First-principles data

compound & method & result \\
\hline
RbLuS2(0001) (R-3m)/BaHfN2(001) (P4/nmm) junction & r²SCAN+rVV10 with HSE06 band edges & valence band lineup (RbLuS2 measured from BaHfN2) -0.355 eV; conduction band lineup (RbLuS2 measured from BaHfN2) 0.735 eV \\
GaSb(110) (F-43m)/Cu2O(110) (Pn-3m) junction & r²SCAN+rVV10 with HSE06 band edges & valence band lineup (GaSb measured from Cu2O) 1.02 eV; conduction band lineup (GaSb measured from Cu2O) -0.315 eV \\